First-principles data

At the vdW-DF2 level, SiMe3(OMe) adsorbed on TiN(111), with a full layer of O in the places of the next N (adsorbed as the whole molecule, 1.08 per square nanometre) (remark: an idealized termination; a bond of the surface opens) shows a d_min(O_ads-Ti_surf) of 2.07 Å.